Simulation summary

Q: What does rev-vdW-DF2 give for the (101) surface plane of ordered NbW0.2Mo0.8 in P4/mmm (6.3 Å thick layer) (remark: doubtful)?
A: The density of electronic states g(E) within roughly 0.2 eV on either side of the Fermi level is 0.982 states/eV per atom.

Task: estimate the HLE17 result for a (100) film of Ga1 Ir2 Ta1 (thickness ≈ 8 Å, indexed as {110} in the underlying tetragonal cell, In substituted for the outermost Ga) (remark: doubtful).
Answer: density of electronic states g(E) within roughly 0.2 eV on either side of the Fermi level 0.662 states/eV per atom

Task: estimate the PBEsol result for the (010) surface plane of Al1 Ba1 Cu2 in Pmmn (10.4 Å thick layer) (remark: doubtful).
Answer: density of electronic states g(E) within roughly 0.2 eV on either side of the Fermi level 0.660 states/eV per atom

Q: What does BEEF-vdW give for a (100) film of Al2 Mo2 Ti1 (about 10 Å thick, orientation given in the ordered crystal's axes, with germanium in place of the outermost aluminum)?
A: The density of electronic states g(E) within roughly 0.2 eV on either side of the Fermi level is 0.780 states/eV per atom.

Q: What does HSE12s give for the (100) surface plane of Co4 Ir1 Rh2 in C2/m (12.7 Å thick layer)?
A: The density of electronic states g(E) within roughly 0.2 eV on either side of the Fermi level is 0.293 states/eV per atom, the spin polarization ratio near the Fermi energy is -16.06 % and the largest on-site spin moment is 2.546 μ_B.

Q: What does r²SCAN give for the (10-10) surface plane of Pt1 Sc1 Y1 in P-62m (6.1 Å thick layer)?
A: The density of electronic states g(E) within roughly 0.2 eV on either side of the Fermi level is 1.432 states/eV per atom.

Q: What does HSE06+D3(BJ) give for a sheet of TiMoSe4 in Cm (4 layers)?
A: The density of electronic states g(E) within roughly 0.2 eV on either side of the Fermi level is 0.319 states/eV per atom.

Task: estimate the r²SCAN result for a (110) film of Hf2 Pd1 Pt3 (roughly 7 Å in thickness, outermost Pd sites occupied by Ni).
Answer: density of electronic states g(E) within roughly 0.2 eV on either side of the Fermi level 0.494 states/eV per atom

Q: What does PBEsol give for the (11-20) surface of NiTeS2 in R-3m (6.8 Å film)?
A: The density of electronic states g(E) within roughly 0.2 eV on either side of the Fermi level is 0.678 states/eV per atom.

Q: What does r²SCAN+SOC give for the (110) surface plane of Au1 Nb1 Rh1 in I4mm (9.5 Å thick layer)?
A: The density of electronic states g(E) within roughly 0.2 eV on either side of the Fermi level is 0.536 states/eV per atom.

Q: What does HISS give for a (100) film of Ge1 La1 Mg2 Sn1 (roughly 9 Å in thickness, outermost Mg sites occupied by Cd) (remark: doubtful)?
A: The density of electronic states g(E) within roughly 0.2 eV on either side of the Fermi level is 0.326 states/eV per atom.

Task: estimate the r²SCAN result for the (010) surface plane of Ir1 Y3 in Pnma (4.6 Å thick layer).
Answer: density of electronic states g(E) within roughly 0.2 eV on either side of the Fermi level 0.768 states/eV per atom

Task: estimate the PBEsol result for Cu2GeS2Se in Imm2.
Answer: density of electronic states g(E) within roughly 0.2 eV on either side of the Fermi level 0.064 states/eV per atom, modulus of rigidity (Hill average) 33.52 GPa, Young's modulus (Voigt–Reuss–Hill average) 88.38 GPa, isotropic Poisson ratio (VRH) 0.318, longitudinal sound speed in the polycrystalline material 5.011 km s⁻¹ and speed of sound (shear waves, polycrystal) 2.587 km s⁻¹

Task: estimate the PBEsol result for a (10-10) film of Zr2CoGa3 (about 9 Å thick (on the ordered crystal's own axes), with Si for the outermost Ga).
Answer: density of electronic states g(E) within roughly 0.2 eV on either side of the Fermi level 0.924 states/eV per atom

Task: estimate the HSEsol+SOC result for the (100) surface of Ni3Cu2Ga in Cmmm (3.7 Å film).
Answer: density of electronic states g(E) within roughly 0.2 eV on either side of the Fermi level 0.358 states/eV per atom

Task: estimate the r²SCAN result for Bi2 Ca3 Pd4 in C2/m.
Answer: density of electronic states g(E) within roughly 0.2 eV on either side of the Fermi level 0.284 states/eV per atom